Calculated properties

NbRu₄Ge₃ [#47] was studied in AM05 (remark: doubtful: it includes the strain energy of another functional's geometry), where its enthalpy of formation equals -0.27 eV atom⁻¹.